DFT results

amorphous SiO2 surface with an F coverage of 4.1 nm⁻², ligand transfer F* + SnCl4 → Cl* + SnFCl3, which hands Cl to a top Si atom (originally bonded to 3 O and 1 F), periodic surface cell, 1.45 nm² in area | transition-state theory on ωB97M-V//r2SCAN+rVV10 (remark: r2SCAN+rVV10 missed its lab check on barriers; one patch of a glass that a learned potential made; the surface is metastable, as it has a lower form) | common logarithm of the reaction frequency per free site in s⁻¹ at 150 °C, gas supplied at 1 Torr: -12.6 | common logarithm of the reaction frequency per free site in s⁻¹ at 250 °C, gas supplied at 1 Torr: -10.1 | common logarithm of the reaction frequency per free site in s⁻¹ at 350 °C, gas supplied at 1 Torr: -8.4 | log10 of the rate constant (s⁻¹) from the adsorbed state at 150 °C: -7.9 | log10 of the rate constant (s⁻¹) from the adsorbed state at 250 °C: -4.2 | log10 of the rate constant (s⁻¹) from the adsorbed state at 350 °C: -1.7